Computed values

* CuGa₂AsTe₂ (space group I4̄m2, No. 119): r²SCAN+rVV10 density 5.81 g/cm3, decomposition energy ΔEd (compound minus competing phases) 17 meV/atom, cohesive energy per atom 3.37 eV/atom
* Cd₃Bi₄Sb₂ (0 1 2̄) (space group P1̄, No. 2): r²SCAN+rVV10 specific surface energy 0.48 J m-2
* La₆WO₁₂ (space group R3̄, No. 148): DFT (r2SCAN) magnetic moment 0.00 μB per atom
* Zr₃Cd₄ (1 0 7) (space group I4/mmm, No. 139), slab: large: DFT (r2SCAN) F adsorption energy (r2SCAN) -2.839 eV